Formula & Space group & Theory & DOS near EF (about ±0.4 eV) [states/eV per atom] \\
\hline
YFeAl4 & Pmma & r2SCAN+rVV10 & 0.475 \\
ordered LaNi₂In₀.₅Ga₁.₅ & #115 & optPBE-vdW & 0.764 \\